First-principles data

AgCd2AlS4 (I-42m) / DFT-HSE06 / calculated VBM–CBM gap: 2.47 eV
Ba5Sb2O2 (Ima2) / DFT-HSE06 / calculated VBM–CBM gap: 1.63 eV